Simulation summary

[DFT (r2SCAN)] CrRu2 [Pnma], (100) surface, 10.3 Å film: DOS near EF (about ±0.2 eV) = 0.986 states/eV per atom
[DFT (PBEsol)] trigonal LuLaO3(11-20) slab [P3m1], d_slab = 3.7 Å: γ_surf = 1.0 J/m²
[DFT (r2SCAN)] HfTi2TaN4 [Pmm2], neutral Ti-on-Ta antisite, 32-atom cell: mean outward displacement of first-shell atoms from the defect site = 0.003 Å, maximum host-atom displacement = 0.031 Å
[N12] tetragonal AgPd5Y2 [I4/mmm], Mg_Ag, 1 out of 4 (remark: doubtful: it includes the strain energy of another functional's geometry): ΔE_sub = 0.0 eV
[hybrid DFT (HSE06)] monoclinic Zn2GeSiN4 [Pm], neutral Si_Ge, 32-atom supercell, referenced to the pure elements: E_form = -2.3 eV
[DFT (r2SCAN)] tetragonal ZnRh3 [I4/mmm], Hg_Zn, 1 out of 8: length of lattice vector a = 3.809 Å, lattice parameter c = 7.604 Å, mean distance between the dopant and its 12 nearest neighbours = 2.747 Å, volume change per atom = 1.493 %
[ωB97X] rhombohedral Al6C3N2 [R-3m], Mn_Al (next to 1 C and 3 N), 1 out of 24: theoretical largest gap near EF = 0.897 eV, theoretical energy gap between occupied and unoccupied states = 0.000 eV, net spin magnetisation per cell = 4 μ_B, highest spin magnetic moment among all atomic sites = 4.185 μ_B
[DFT (PBEsol)] orthorhombic VAsTe [Immm]: mean atomic volume = 19 Å3/atom